* non-crystalline Ga2O3, O atom (bonded to 4 Ga; 3.09 Å from the defect) at an O vacancy holding one H (charge -1; as H on metal; the missing O was bonded to 3 Ga; nearest metals Ga at 1.7 Å, Ga at 1.8 Å, Ga at 2.5 Å, Ga at 3.0 Å and Ga at 3.7 Å): r2SCAN (remark: not checked against measurements; a learned potential made the glass; metals trap two of the electrons, and in HSE06 such forms are almost never as stable as charge +1; without the cell's charged background, about 0.2 eV higher per unit of positive charge; with the core hole its sign may differ) initial-state chemical shift of the O 1s binding energy from its mean in the defect-free film 0.05 eV, initial-state O 1s core-level shift (CLS) from the same atom's binding energy in the pristine structure -0.03 eV
* hydroxylated (0001) surface of wurtzite ZnO with 5.6 bridging OH groups per nm², S atom (in SH; bonded to H, and to Zn of the surface; accepting an H bond from O) of reacted H2S (split into SH (on Zn) and H (on O)), 0.92 nm⁻² coverage: PBEsol ΔSCF on r2SCAN+rVV10 geometries (remark: its lab check passed, but had no case like this; the slab has an unscreened polarization field; the slab's own field lowers the top's lines by roughly 0.2 eV against the substrate's; other products may be lower) S 2p3/2 core-electron binding energy (CEBE) from the adsorbate-free substrate's vacuum level on a scale anchored to one measured line 165.37 eV
* α-quartz SiO2, complex formed by Zr incorporated on the Si sublattice and a H interstitial defect, charge 0, spin 1/2, about C1 symmetry, nucleus: O with 1 H at 0.98 Å, 1 Si at 1.67 Å and 1 Zr at 2.19 Å, 2.19 Å from the atom with the most spin: HSE06 (remark: this charge is never the stable one) isotropic part of the ¹⁷O hyperfine tensor -82.3 MHz, uniaxial hyperfine constant b of the oxygen-17 nucleus (A∥ = a + 2b) -2.00 MHz, eQV_zz/h at the ¹⁷O nucleus -6.92 MHz, asymmetry of the EFG tensor 0.60, Voronoi spin population of the atom 0.069 electrons, s-projected spin magnetization within the atom's PAW sphere 0.008 electrons
* (0001)-oriented wurtzite Al0.75Sc0.25N between short-circuited zirconium-terminated ZrN(111) electrodes, 8 cation layers, ordered alloy whose minority cations form zigzag chains, rocksalt ZrN pseudomorphic to the film, single ferroelectric domain, abrupt junctions: r2SCAN+rVV10 (remark: not checked against measurements) εzz at the film center (relative to bulk at the same in-plane lattice) 0.5 %, bulk ⟨Δz⟩ (mean out-of-plane polar cation–anion offset) 0.55 Å
* amorphous InGaZnO4 (cooled at 3 K/ps), O atom (bonded to 1 In, 1 Ga and 2 Zn; 2.87 Å from the defect) at an O vacancy holding two H (charge +2; as one H on metal and a hydroxyl; the missing O was bonded to 3 Ga; nearest metals Ga at 1.6 Å, Ga at 2.1 Å, Ga at 2.7 Å, Ga at 2.9 Å and In at 3.4 Å): HSE06 on r2SCAN geometries (remark: such values missed their lab check; a learned potential made the glass; includes a lasting rearrangement of the glass) oxygen-17 quadrupolar coupling C_Q -3.04 MHz
* reaction Ir(C2H4)2(Cp)* + O* → Ir(cyclo[CCHCHCHCH])(C2H4)2* + OH* on Ir(211): optB88-vdW//rev-vdW-DF2 (remark: this method puts whole depositions too far uphill) ΔE_rxn (species adsorbed separately) -1.60 eV
* initially bare AlN(10-10), after adsorbing 19.4 H per nm², reaction H(g) → H(surface), 0.93 nm² cell: HSE06//r2SCAN+rVV10 (remark: not checked against measurements; a rebuilt layer, which a real surface needn't reach) mean energy of reaction for building up this coverage from zero -2.67 eV
* oxygen vacancy in amorphous Ga–Zn–O (Ga:Zn = 1:5), model 1 (150 atoms/cell), Fermi level at EC, reservoir ½O2: HSE06 (remark: a learned potential made the glass; not checked against measurements; corrected for the glass's own relaxation) E_f at the most stable site (q = +2) 2.79 eV
* gaseous BH2(OH2), name: aquadihydridoboron: binary-encounter-Bethe (BEB) theory on Hartree-Fock orbitals with an ωB97M-V threshold (remark: not checked against measurements) electron-impact total ionization cross section (TICS) at 50 eV 5.51 Å², electron-impact total ionization cross section (TICS) at 70 eV 5.68 Å², electron-impact total ionization cross section (TICS) at 100 eV 5.43 Å², electron-impact total ionization cross section (TICS) at 200 eV 4.24 Å², electron-impact total ionization cross section (TICS) at 500 eV 2.47 Å², electron-impact total ionization cross section (TICS) at 1000 eV 1.50 Å²
* gaseous ReF4, name: rhenium tetrafluoride: binary-encounter-Bethe (BEB) theory on Hartree-Fock orbitals with an ωB97M-V threshold (remark: not checked against measurements; Hartree-Fock's electronic state may differ from DFT's) maximum total electron-impact ionization cross section 7.64 Å², peak position of the electron-impact ionization cross section 118 eV
* CH3CNCH2 on Ni-terminated delta-Ni2Si(100) (axes b < a < c): rev-vdW-DF2 shortest interfacial C–Ni bond, adsorbate C to surface Ni 1.89 Å, shortest interfacial N–Ni bond, adsorbate N to surface Ni 1.89 Å, r_max(C–H), adsorbate-internal bonds 1.10 Å, r_max(C–N), adsorbate-internal bonds 1.36 Å, d_C–C of the adsorbed species 1.50 Å
* *RhCl(PF3) → *Rh(PF3) + *Cl on the Al/Rh-terminated RhAl(110) facet: RPBE//rev-vdW-DF2 (remark: the saddle has no imaginary mode on a rigid slab) activation energy (Ea) relative to the adsorbed reactant state 0.31 eV
* the gas-phase dissociative electron attachment e⁻ + AlMe2(NHtBu) → AlMe2⁻ + NHtBu: r2SCAN-D4//ωB97X-D3(BJ) (remark: not checked against measurements) thermochemical onset at 0 K 3.38 eV
* wurtzite AlN with Zn on 25% of the cation sites and Ti on 25% of the cation sites, stress-free, one quasi-random Al24Zn12Ti12N48 cell, single domain: r2SCAN+rVV10 (remark: not checked against measurements) piezoelectric tensor component e33 1.59 C/m2, piezoelectric tensor component e31 -0.48 C/m2, piezoelectric tensor component e15 -0.21 C/m2, effective piezoelectric stress coefficient e31,f of a clamped film -1.24 C/m2
* wz-GaN with a cation-site Sc concentration of 50%, (0001) film, εxx = εyy = -2%, single SQS cell (Ga24Sc24N48): HSE06 on r2SCAN+rVV10 geometries (remark: this method missed its lab check) computed band-gap energy (counting any defect levels) 4.14 eV
* amorphous In-Ga-Zn oxide (In:Ga:Zn = 5:1:6), O atom (bonded to 1 In and 2 Zn; 3.18 Å from the defect) at interstitial H (charge +1; as a hydroxyl; nearest metals Zn at 2.5 Å, In at 2.6 Å, In at 2.7 Å, In at 3.1 Å and Ga at 3.2 Å): r2SCAN (remark: such values missed their lab check; a learned potential made the glass) oxygen-17 quadrupolar coupling C_Q 4.27 MHz, asymmetry ηQ of the quadrupole coupling tensor 0.26
* gaseous Fe(C4H6), name: (butadiene)iron: ωB97M-V without VV10//ωB97X-D3(BJ) (remark: not checked against measurements) average static electronic dipole polarizability 13.8 Å^3
* Pca2_1 Hf0.5Zr0.5O2 (001) slab in vacuum (6 cation layers), polar axis c, Hf and Zr in alternate planes, 1×2 cell, with 2 × (OH⁻ added on the positive face and H⁺ added on the negative face), doped with 2 Y for Hf and 1 O vacancy per 53 Å² cell, dopants in the outermost cation layer at the polarization's positive face: LDA on r2SCAN+rVV10 geometries (remark: not checked against measurements; includes a lasting rearrangement of the host) dopant formation energy with bixbyite Y2O3 as source and monoclinic HfO2 as sink -0.279 eV per Y
* adsorbed C6H6 on the Si-terminated (112) surface of tetragonal WSi2, 1.24 nm² surface supercell: rev-vdW-DF2 eΦ at an adsorbate coverage of 0.8 per nm² 4.27 eV, q_Bader per adsorbate (average, 0.8 nm⁻²) -1.01 e, eΦ at an adsorbate coverage of 1.6 per nm² 4.16 eV, q_Bader per adsorbate (average, 1.6 nm⁻²) -1.02 e
* gas-phase dissociative ionization e⁻ + InH2Et → InH2⁺ + C2H5 + 2 e⁻: B2GP-PLYP-D3(BJ)//ωB97X-D3(BJ) (remark: not checked against measurements) thermochemical onset at 0 K 9.12 eV
* 2H-MoSe2, Sb incorporated on the Mo sublattice: HSE06 (remark: this method missed its lab check on levels) ZPL position for electron capture by a center of charge 0 0.94 eV, E_rel (e⁻ capture at q = 0) 0.05 eV, vertical emission energy for radiative electron capture by the 0 state 0.89 eV, emission bandwidth at 300 K for electron capture by a center of charge 0 0.12 eV
* W: TASK (remark: not checked against measurements) resistivity–mean free path product, constant-λ approximation 9.14 ×10⁻¹⁶ Ω m²
* SiN(C(CH3)(NCH(CH3)2))(CH(CH3)2) adsorbed on Ni/Si-terminated NiSi(111): rev-vdW-DF2 (remark: this method missed its lab check) ΔEf [CH4(g)/NH3(g)/SiH4(g)/H2(g) reference] 4.16 eV
* clean Si(001)-(2×1) surface, reaction C (second layer) + Si (top layer) → C (top layer) + Si (second layer) (direct exchange between the top two layers; the two bonded atoms swap places directly, with no adatom or vacancy to help), surface cell area 2.36 nm²: r2SCAN+rVV10 (remark: a bare dimer is flat rather than buckled in some state; a structure isn't fully relaxed; its electronic state is in doubt) zero-point correction to the activation barrier (from an intermediate) -0.02 eV
* gas-phase dissociative electron attachment e⁻ + MeCHO → CH3CO⁻ + H, parent molecule: acetaldehyde: r2SCAN-D4//ωB97X-D3(BJ) (remark: not checked against measurements) thermochemical onset at 0 K 3.34 eV
* amorphous Al2O3 with 7.2 OH per 100 Å² of surface, reaction O-H* + MoCp2H2 → O-MoH2(C5H5)* + CpH (MoCp2H2 = bis(cyclopentadienyl)dihydridomolybdenum) at a full inhibitor layer of acetic acid (bound by AcOH + OH* → C2H3O2* + H2O; 5.4 per nm²), less one molecule per cell,, 1.11 nm² surface unit cell: r2SCAN+rVV10 (remark: an unconfirmed saddle; one patch of a glass that a learned potential made; the reference layer relaxed to a lower form; the slab has a lower form) H–C distance between the reacting atoms in the transition state 1.37 Å, Mo–O distance between the reacting atoms in the transition state 2.05 Å, O–H distance between the reacting atoms in the transition state 1.26 Å, TS Mo–C distance (reacting, shortest of 5) 2.74 Å, d(Mo–C)_TS, longest of 5 reacting pairs 3.94 Å
* Si_Ir in IrSi(011) (Si termination, depth 0.6 Å), b < a < c setting, Si relaxes off-site: rev-vdW-DF2 (remark: metastable, as the impurity lies lower away from the site) Si z-coordinate relative to the top atoms of the clean slab (positive towards vacuum) 0.70 Å, off-site displacement of Si 2.31 Å, d_min(Si–Ir) 2.41 Å, distance from the Si atom to its nearest Si neighbor 2.44 Å, q_Bader(Si) 0.59 e, maximum host-atom displacement 0.48 Å
* Ta(CH3) adsorbed on the N termination of epsilon-TaN(10-11): rev-vdW-DF2 net adsorbate charge (Bader partitioning of the electron density) 0.83 e, ΔΦ (after minus before adsorption) at one adsorbate per 1.12 nm² 0.00 eV, maximum harmonic vibrational wavenumber of the adsorbate 2987 1/cm
* dissociation of adsorbed CHC(O)CHCC(C)CC into adsorbed CCC(C)CCHC(C)O and H on Ru(10-11): r2SCAN+rVV10//rev-vdW-DF2 (remark: not checked against measurements) ΔE_rxn (species adsorbed separately) -0.18 eV
* GaN, Ru incorporated on the Ga sublattice, ground-state configuration in each charge state: HSE06 (remark: the spin is unsure; not checked against measurements) (0/-1) charge transition level above the VBM at -1.5% hydrostatic volume change 3.077 eV, (0/-1) charge transition level above the VBM at +1.5% hydrostatic volume change 2.934 eV, ε(0/-1) − E_VBM at -2% biaxial (001) strain 2.942 eV, ε(0/-1) − E_VBM at +2% biaxial (001) strain 2.883 eV, (0/-1) charge transition level above the VBM at -1% strain under uniaxial stress along [100], most favorable defect orientation 2.984 eV, (0/-1) charge transition level above the VBM at +1% strain under uniaxial stress along [100], most favorable defect orientation 3.008 eV
* Ru(0001) (bare) versus SiOCH, represented by methylated amorphous SiO2 with 2.8 Si–CH3 and 1.4 OH per nm², initial uptake of tricarbonyl(1,3-cyclohexadiene)ruthenium with no inhibitor, precursor pressure of 10 Pa: transition-state theory on rev-vdW-DF2//r2SCAN+rVV10 (no better than guessing on published processes) (remark: this method missed its lab check on sticking probabilities; first steps on ideal surfaces, not a film's selectivity; one patch of a glass that a learned potential made; the limits are for a further step that takes 1 s or no time; the slab may have a lower form; this approach missed its lab check on selectivity; uptake on Ru(0001) may be too high) lower estimate of log10 of the relative uptake rate, Ru(0001) vs. SiOCH, at T = 150 °C 15.1, lower estimate of log10 of the relative uptake rate, Ru(0001) vs. SiOCH, at T = 250 °C 13.5, lower estimate of log10 of the relative uptake rate, Ru(0001) vs. SiOCH, at T = 350 °C 12.4, orders of magnitude by which uptake on Ru(0001) is faster than on SiOCH at 150 °C, upper limit 17.6, orders of magnitude by which uptake on Ru(0001) is faster than on SiOCH at 250 °C, upper limit 15.3, orders of magnitude by which uptake on Ru(0001) is faster than on SiOCH at 350 °C, upper limit 13.7
* the reaction HCOOH* → CHOH* + O* on Ni(111): harmonic transition-state theory on optB88-vdW//rev-vdW-DF2 (remark: the same calculation in rev-vdW-DF2 missed its lab check on barriers) log₁₀ of the forward rate constant kf (s⁻¹) at 200 °C 0.6, log₁₀ of the forward rate constant kf (s⁻¹) at 300 °C 2.5, log₁₀ of the forward rate constant kf (s⁻¹) at 400 °C 3.9, log10 of the site-normalized backward rate constant in s⁻¹ at unit coverages, 300 °C 4.2, log10 of the reactive sticking probability at 300 °C -7.8